Calculated properties

Formula; Symmetry; Method; Result
tetragonal Bi1 La1 O8 V2; I-4m2; r2SCAN shifted to the HSE06 gap with spin–orbit coupling; "long-wavelength limit of the optical refractive index n_∞ 2.16; high-frequency relative permittivity 4.65; real refractive index (589 nm) 2.23; long-wavelength Δn 0.208; Δn(589 nm) 0.234; reciprocal dispersive power 21"
tetragonal Cl12 Ge1 Rb4 Rh1; P4/mmm; r2SCAN+rVV10 shifted to the HSE06 gap; "long-wavelength limit of the optical refractive index n_∞ 1.91; high-frequency relative permittivity 3.64; real refractive index (589 nm) 2.27; long-wavelength Δn 0.109; Δn(589 nm) 0.556; direct absorption edge (α = 1 μm⁻¹) 2.12 eV"